DFT results

crystal; symmetry; functional; V/N [A^3/atom]
Ge2SiSn3; Cm; DFT-PBEsol; 28
RuBiSb; P21/c; DFT-PBEsol; 22